MACE-MPA-0 (machine-learned potential) run on Sr2SnS4 (space group Ama2, #40), neutral sulfur on the tin site, 28-atom supercell, elemental reference states finished: defect formation energy = 3.11 eV
PBEsol run on Cu (space group Fm-3m), neutral H interstitial, 27-atom cell, from the pure elements finished: defect formation energy = 0.33 eV
PBE run on Pb5S4Se (space group C2/m), neutral Pb vacancy (site 1 of 3), 30-atom cell, from the pure elements (remark: doubtful: it includes the strain energy of another functional's geometry) finished: defect formation energy = 1.84 eV
r2SCAN run on In3Al2As4Sb (space group Cm, #8), neutral vacancy on the indium sublattice (site 2 of 3), 30-atom supercell, elemental reference states (remark: doubtful: it includes the strain energy of another functional's geometry) finished: defect formation energy = 3.15 eV
MACE-MPA-0 (machine-learned potential) run on ScPtIn (space group P31m, #157), neutral indium on the scandium site, 27-atom supercell, elemental reference states finished: defect formation energy = 1.61 eV
MACE-MPA-0 (machine-learned potential) run on ordered Hf0.5Ti0.5O2 (space group C2/m, #12), neutral vacancy on the hafnium sublattice, 36-atom supercell, elemental reference states finished: defect formation energy = 14.46 eV
PET-OMAD-S (machine-learned potential) run on Ti4CN3 (space group Cmmm, #65), neutral vacancy on the titanium sublattice (next to 2 C and 4 N), 32-atom supercell, elemental reference states finished: defect formation energy = 5.19 eV
LDA run on CrGaO3 (space group R3c, #161), neutral vacancy on the oxygen sublattice, 40-atom supercell, elemental reference states (remark: doubtful: it includes the strain energy of another functional's geometry) finished: defect formation energy = 5.33 eV
PBE run on manganese diboride (space group P6/mmm, #191), neutral vacancy on the manganese sublattice, supercell of 24 atoms, under manganese-rich conditions (remark: doubtful: it includes the strain energy of another functional's geometry) finished: defect formation energy = 1.36 eV
r2SCAN run on In2GaAlO6 (space group P-6m2), neutral In vacancy, 30-atom cell, from the pure elements finished: defect formation energy = 9.75 eV
PBEsol run on SiO2 (space group P1), neutral O vacancy (site 1 of 8), 24-atom cell, Si-rich finished: defect formation energy = 1.34 eV
PBEsol run on Ge5Si (space group P3m1), neutral Si-on-Ge antisite (site 2 of 5), 24-atom cell, Ge-rich finished: defect formation energy = -0.11 eV
PBE run on ordered GaP0.25As0.75 (space group Pmm2, #25), neutral gallium self-interstitial, 32-atom supercell, elemental reference states (remark: doubtful: it includes the strain energy of another functional's geometry) finished: defect formation energy = 3.37 eV
LDA run on Mo4S4SeTe3 (space group Pm, #6), neutral vacancy on the tellurium sublattice (site 3 of 3), 24-atom supercell, elemental reference states (remark: doubtful: it includes the strain energy of another functional's geometry) finished: defect formation energy = 2.54 eV
PBEsol run on ZrTiInN (space group P-6m2), neutral In vacancy (next to 6 In and 6 Ti), 32-atom cell, from the pure elements (remark: doubtful: it includes the strain energy of another functional's geometry) finished: defect formation energy = 2.59 eV
r2SCAN+D3(BJ)-ATM run on niobium phosphide (space group I41md, #109), neutral phosphorus on the niobium site, supercell of 36 atoms, under phosphorus-rich conditions (remark: doubtful) finished: defect formation energy = 2.26 eV